Calculated properties

- Na2MgSnSe4 [I-4], (100) surface, 10.3 Å film: r²SCAN theoretical energy band gap 2.05 eV
- ordered Mg0.5Cd0.5S0.5Se0.5(010) surface [Pmc2_1, No. 26], 21.5 Å thick film: HSE06 ionization potential (IP) 6.70 eV
- CaY2Se4 [P2/m, No. 10], As_Se center (4-fold site), site fraction 1/16: HSE06 lattice parameter a 7.037 angstrom, b-axis lattice constant 4.157 angstrom, lattice constant c 7.209 angstrom, mean dopant-site bond length (CN = 4) 2.891 angstrom, relative change in mean atomic volume 0.504 %
- Sr3Ga2P4 [C2/c], Ge substituting for Ga, 1 in 8: HSE06 theoretical widest band gap in the vicinity of the Fermi level 1.182 eV, theoretical gap between the highest occupied and lowest unoccupied levels 0.000 eV